Computed values

According to r²SCAN, IrBiLaO6 (#143) has a formation energy of -1.74 eV per atom.